{"formula": "SrRh2Zn2", "sg": "I4/mmm", "xc": "r2SCAN meta-GGA", "K0 [GPa]": 91}
{"formula": "Ca2IrPd3Sn4", "sg": "P-4m2", "xc": "r2SCAN meta-GGA", "K0 [GPa]": 90}
{"formula": "BaAg6O4", "sg": "Pnna", "xc": "r2SCAN meta-GGA", "K0 [GPa]": 59}
{"formula": "rock-salt HoAs", "xc": "r2SCAN meta-GGA", "K0 [GPa]": 85}
{"formula": "Sc4RhIr3", "sg": "I4/mmm", "xc": "r2SCAN meta-GGA", "K0 [GPa]": 173}
{"formula": "Nb2AuSn", "sg": "I4/mmm", "xc": "r2SCAN meta-GGA", "K0 [GPa]": 172}
{"formula": "Ba2AuSn", "sg": "P4/mmm", "xc": "r2SCAN meta-GGA", "K0 [GPa]": 32}
{"formula": "CaBi2O4", "sg": "C2/c", "xc": "r2SCAN meta-GGA", "K0 [GPa]": 32}
{"formula": "Y4GeTe2S", "sg": "P2/m", "xc": "r²SCAN+rVV10", "K0 [GPa]": 74}
{"formula": "Sr5Bi3", "sg": "P63/mcm", "xc": "r²SCAN+rVV10", "K0 [GPa]": 31}
{"formula": "Mg3Au2Zn7", "sg": "R-3m", "xc": "r2SCAN meta-GGA", "K0 [GPa]": 88}
{"formula": "Heusler Ru2MnGe", "xc": "r2SCAN meta-GGA", "K0 [GPa]": 237}